First-principles data

r2SCAN+rVV10 predicts that TlY2CuS4 (space group Cmcm) has a computed direct band gap of 1.364 eV.
PBE0@PBE gives CdZnSn2O6 (space group R3) (+1% biaxial strain in the (0001) plane) a computed direct band gap of 3.624 eV.
DFT-r2SCAN predicts that calcite-type aluminum orthoborate (space group #167) has a computed direct band gap of 6.960 eV.
HSE06@PBE predicts that Li₄SrSe₂I₂ (space group #123) has a computed direct band gap of 3.090 eV.
DFT-r2SCAN gives ZnSnO₂ (space group #99) a computed direct band gap of 2.178 eV.
DFT-PBEsol gives Cs2Au2Br3Cl3 (space group Fmm2) (-3.6% biaxial strain in the (100) plane, other dimensions held) a computed direct band gap of 0.274 eV.
GW (G₀W₀@LDA) gives cubic cesium lead tribromide a computed direct band gap of 2.521 eV.
DFT-PBEsol predicts that Sc₂YBN₄ (space group #156) (pressure: 8 GPa) has a computed direct band gap of 2.420 eV.
PBE+D4 gives Cs₂LiGaH₄F₂ (space group #12) (uniaxial [001] strain of -2%) a computed direct band gap of 2.622 eV.
DFT-HSE06 predicts that a two-dimensional crystal of molybdenum ditelluride has a computed direct band gap of 1.531 eV.
DFT-PBE predicts that Al2CS (space group R3m) (-3.6% biaxial strain in the (0001) plane, other dimensions held) has a computed direct band gap of 1.616 eV.
HSE06@PBE gives HfSnO₄ (space group #31) a computed direct band gap of 3.752 eV.